DFT results

phonons alone in PBEsol, with the spins held in order, at 300 K predicts that FeNi5 [Cmmm] has a phonon-limited resistivity at 300 K of 2.00 μΩ cm and a phonon-limited mean free path of electrons at 300 K of 69.7 nm.

perturbation theory (r2SCAN) predicts that InAlSb2 [R3m] (temperature: 600, bands: hse06, carriers: holes, doping: 19) has an electronic permittivity, as AMSET was given it of 12.0.

r2SCAN+rVV10 predicts that the (102) surface of Cd2In6Sn2AsP9 [P2] has a surface energy of 0.8 J/m2.

r2SCAN, intrinsic part, bands filled at 300 K predicts that Pa<sub>3</sub>Ge [Pm-3m] has a spin Hall conductivity in r2SCAN of 93 ħ/e S/cm and a spin Hall conductivity in r2SCAN with the spin along its own flow of 0 ħ/e S/cm.

r²SCAN gives Sn16O31 [Fmm2] a formation energy of -1.8 eV/atom.

AMSET without the carriers' screening of phonons (r2SCAN's bands fitted to HSE06's, with spin-orbit coupling) gives KTl<sub>3</sub>Cu<sub>4</sub>O<sub>4</sub> [C2] (temperature: 300, bands: hse06, carriers: holes, doping: 19) a mobility of holes at 300 K by AMSET of 3 cm²/(V s), a mobility of holes at 300 K by AMSET along the second-best axis of 1 cm²/(V s), a share of polar phonons in the pure crystal's scattering of holes at 300 K of 96 %, a rate at which polar phonons scatter holes in the pure crystal at 300 K of 297.5 per ps, a mobility with 10¹⁹ holes per cm³ at 300 K by AMSET of 2 cm²/(V s) and a conductivity with 10¹⁹ holes per cm³ at 300 K by AMSET of 3 S/cm.

r²SCAN predicts that CaCu<sub>4</sub>Au [F-43m] has a density of 9.18 g/cm³, an energy above competing phases of 75 meV/atom, a cohesive energy of 3.72 eV/atom and a states at Fermi level of 0.44 per eV per atom.

r²SCAN gives Li<sub>3</sub>Pt<sub>4</sub>Al (110) [Im-3m] a surface energy of 1.6 J/m2.